First-principles data

formula & space group & theory & result \\
\hline
C$_3$H$_7$CdCl$_2$NO$_2$ & Pna2$_1$, orthorhombic & r2SCAN+rVV10 & electron effective mass m$_n$* (density of states) 0.86 m_e; effective density of states for electrons at T = 300 K 2e+19 per cm³; spacing of the two lowest CBs 0.18 eV; m$_h$ 1.9 m_e; density of states effective mass of holes 4.6 m_e; hole effective density of states (Nv) at 300 K 2.5e+20 per cm³ \\
K2CaI2Cl2 & I4/mmm & r2SCAN+rVV10 & electron effective mass m$_n$* (density of states) 0.37 m_e; effective density of states for electrons at T = 300 K 5.6e+18 per cm³; spacing of the two lowest CBs 0.11 eV; m$_h$ 2.8 m_e; density of states effective mass of holes 3.8 m_e; hole effective density of states (Nv) at 300 K 1.9e+20 per cm³ \\
RhBaCsO$_3$ & C2/m, monoclinic & DFT-r2SCAN & electron effective mass m$_n$* (density of states) 8.8 m_e; effective density of states for electrons at T = 300 K 6.6e+20 per cm³; gap to the next-higher conduction band in the same spin channel 0.06 eV; m$_h$ 1.7 m_e; density of states effective mass of holes 7.8 m_e; hole effective density of states (Nv) at 300 K 5.4e+20 per cm³ \\
GdNaTeS & R3m, rhombohedral & r2SCAN+rVV10 & electron effective mass m$_n$* (density of states) 1.7 m_e; effective density of states for electrons at T = 300 K 5.6e+19 per cm³; gap to the next-higher conduction band in the same spin channel 0.00 eV; m$_h$ 0.76 m_e; density of states effective mass of holes 1.7 m_e; hole effective density of states (Nv) at 300 K 5.5e+19 per cm³ \\